First-principles data

Within r²SCAN, a F–F defect pair (F_N–F_N) in wurtzite gallium(III) nitride (charge 0) (remark: such values missed their lab check, which had only other elements) is found to have an initial-state Ga 2p binding-energy shift from the perfect crystal (one atom 4.4 Å from the defect's centre) of 0.08 eV.
Within HSE06, interstitial H near the interface of HfO2/SiO2 on Si0.75Ge0.25(001) strained to Si (6.6 Å into the Si0.75Ge0.25 from interface 4, the lower (001) face of Si0.75Ge0.25 against SiO2, bonded to 2 Si at charge +1, bonded to 1 Si at charge -1) (remark: one site in one model; a metastable level; this method missed its lab check) is found to have a transition level above valence band of Si0.75Ge0.25 (+1/0) of 0.69 eV, a transition level below conduction band of Si0.75Ge0.25 (+1/0) of 0.23 eV, a transition level above valence band of amorphous HfO2 (+1/0) of 4.17 eV, a transition level below conduction band of amorphous HfO2 (+1/0) of 1.39 eV, a transition level above valence band of amorphous SiO2 (+1/0) of 4.73 eV and a transition level below conduction band of amorphous SiO2 (+1/0) of 2.74 eV.
An In atom (with a share of the trapped electrons; neighbours O at 2.14, 2.20, 2.27 and 2.35 Å; nearest metal Zn at 2.58 Å; 3.4 Å from the defect) at an O vacancy holding one H (charge -1; as H on metal; the missing O was bonded to 1 In, 1 Ga and 1 Zn; nearest metals Ga at 2.1 Å, Zn at 2.3 Å, Zn at 3.1 Å, In at 3.4 Å and Zn at 3.5 Å) in amorphous In-Ga-Zn oxide (In:Ga:Zn = 1:3:6) was studied in r²SCAN (remark: such values missed their lab check, which had only other elements; a learned potential made the glass; it may ionize in a larger cell; metals trap two of the electrons, and in HSE06 such forms are almost never as stable as charge +1), where its quadrupole coupling C_Q of ¹¹⁵In equals 227 MHz and its field-gradient asymmetry η equals 0.39.
Within r²SCAN + T-matrix and Boltzmann transport, a Sc-on-Sn substitution in tetragonal rutile stannic oxide (charge -1, no free-carrier scattering, 1e20 defects/cm³, averaged over directions) (remark: this method missed its lab check on dopants that give free carriers; the defect's scattering is probably a little low) is found to have a lattice thermal conductivity at 200 K of 66.9 W/(m K), a lattice thermal conductivity at 400 K of 30.4 W/(m K) and a lattice thermal conductivity at 600 K of 19.6 W/(m K).
Within harmonic transition-state theory on RPBE//rev-vdW-DF2, the reaction TiCl4* + SiH3* → TiCl3* + SiH3Cl* on Si-terminated TiSi(210) (axes b < c < a) is found to have a log10 of the forward rate constant in s⁻¹ (200 °C, per site at unit coverages) of 4.5, a log10 of the forward rate constant in s⁻¹ (300 °C, per site at unit coverages) of 6.0, a log10 of the forward rate constant in s⁻¹ (400 °C, per site at unit coverages) of 7.0 and a log10 of the backward rate constant in s⁻¹ (300 °C, per site at unit coverages) of 6.1.
Within r²SCAN, slip by 1/6[11-2] on (111) in carbon (C) (Fd-3m) (in the glide set, with 2×10²⁰ free holes per cm³) is found to have a slip vector length of 1.453 Å.
ZB Ga0.75Sc0.25N containing 2.08% lutetium (cation basis) (stress-free, one quasi-random Ga35Sc12LuN48 cell) was studied in r²SCAN+rVV10 (remark: not checked against measurements), where its energy relative to the wurtzite phase equals 57.3 meV per formula unit.
An O atom (bonded to 2 In and 2 Zn; 2.93 Å from the defect) at an O vacancy (charge +2; the missing O was bonded to 4 In; nearest metals In at 2.1 Å, In at 2.2 Å, In at 2.4 Å, In at 2.8 Å and In at 3.6 Å) in amorphous InZnO_x (In/Zn = 5/1) was studied in HSE06 on r²SCAN geometries (remark: such values missed their lab check; a learned potential made the glass), where its quadrupole coupling C_Q of ¹⁷O equals -3.16 MHz.
The reaction O-H* + Ru(tmm)(CO)3 → O-Ru(CO)3(tmm·H)* (Ru(tmm)(CO)3 = tricarbonyl(trimethylenemethane)ruthenium) at a full inhibitor layer of acetic acid (bound by AcOH + OH* → C2H3O2* + H2O; 6.7 per nm²), less one molecule per cell, on amorphous HfO2 with 6.7 OH per nm² (1.19 nm² cell) was studied in HSE06-D3(BJ)//r²SCAN+rVV10 (remark: not checked against measurements; a surface atom is drawn up, over an unknown barrier; an unconfirmed saddle; one patch of a glass that a learned potential made), where its transition-state energy (relative to the separated reactants) equals 1.21 eV, its activation barrier (from the adsorbed state) equals 1.77 eV and its shift of the transition-state energy by the inhibitor (inhibited less uninhibited surface, each at its best site) equals 0.82 eV.
Ta(NH2)Br* → Ta(NH)Br* + H* on the N-terminated ε-TaN(10-11) surface was studied in rev-vdW-DF2 (remark: this method puts whole depositions too far uphill), where its reaction energy (each species adsorbed separately) equals -0.99 eV.
Within r²SCAN+rVV10, monoclinic (P21/c) HfO2 with Ce on 12.5% of the cation sites (stress-free, one quasi-random Hf28Ce4O64 cell) is found to have a shortest edge of the pseudocubic cell of 5.158 Å, a middle edge of the pseudocubic cell of 5.221 Å and a longest edge of the pseudocubic cell of 5.319 Å.
An O–F defect pair (O_N–F_O) in disilicon dinitride oxide (Si2N2O) (Cmc21) (in its lowest form at each charge) was studied in r²SCAN (remark: the pair may not be bound; not checked against measurements), where its lowest principal value of the elastic dipole (positive if it expands the crystal) (charge +2, Fermi level at the valence band top) equals -10.0 eV, its middle principal value of the elastic dipole (positive if it expands the crystal) (charge +2, Fermi level at the valence band top) equals -5.1 eV and its highest principal value of the elastic dipole (positive if it expands the crystal) (charge +2, Fermi level at the valence band top) equals -1.9 eV.